ring-closed C(C(CH2)(CH3))CHCHC(CH2)CHCH adsorbed on ruthenium (0001) | rev-vdW-DF2 | minimum bond length from adsorbed-species carbon to surface ruthenium: 2.10 angstrom | largest C-C bond length inside the adsorbate: 1.51 angstrom